Compound	Symmetry	System	Method	Remark	Result
diamond cubic silicon	Fd-3m	complex of substitutional gallium and substitutional selenium, charge 0, spin 1/2, about C3v symmetry	HSE	probably depends on the cell's size	net spin on all the Ga atoms 0.03 electrons; net spin on all the Se atoms 0.04 electrons; net spin on all the Si atoms 0.94 electrons
HfSiO4	I41/amd	Al on Si's site next to P on Si's site, charge +1, spin 1/2, about Cs symmetry, nucleus: P with 4 O at 1.54 Å, part of the defect, 5.23 Å from the atom with the most spin	DD-PBE0 on HSE06 geometries	-	net spin on the atom (in its Voronoi cell) 0.000 electrons
amorphous InGaZnO4 (cooled at 3 K/ps)	-	O atom (neighbours Ga at 1.85 Å (which has 4 O), Ga at 1.90 Å (3 O), In at 2.16 Å (5 O); 2.93 Å from the defect) at an O vacancy (charge 0; the missing O was bonded to 1 In, 1 Ga and 1 Zn; nearest metals Ga at 1.6 Å, Zn at 1.6 Å, In at 1.9 Å, Ga at 3.5 Å and Ga at 3.6 Å)	LAK ΔSCF on r2SCAN geometries	not checked against measurements; a learned potential made the glass	core-level O 1s binding-energy shift (relative to its element's mean in the defect-free film) 0.29 eV
atomic O adsorbed on Ru(0001) precovered with 1.3 hfac per nm²	-	1.59 nm² cell, hfac: hexafluoroacetylacetonate	r2SCAN+rVV10//rev-vdW-DF2	the same calculation in rev-vdW-DF2 missed its lab check on clean surfaces; the clean surface's cell may differ in width	change in adsorption energy from the clean surface (positive if weaker) -0.05 eV